First-principles data

Crystal & Symmetry & Theory & Elastic constant C$_{33}$ [GPa] & Elastic constant C$_{44}$ [GPa] & Elastic constant C$_{66}$ [GPa] & experiment \\
\hline
chalcopyrite CuInSe2 & I-42d & SCAN & 81.3 & 33.9 & 33.4 & - \\
aluminate sodalite WAl$_6$Ca$_4$O$_{16}$ & I-43m, No. 217 & hybrid DFT (HSE06) & 116 & 56.9 & 56.9 & - \\
3C-GaP & - & DFT (PBEsol) & 134 & 67.5 & 67.5 & C44 70.47 GPa (single crystal, 300 K) \\
CaF2 & Fm-3m & vdW-DF3-opt2 & 166 & 33.0 & 33.0 & C44 33.7 GPa (single crystal, 298 K, adiabatic), C66 33.8 GPa (fluorite, single crystal) \\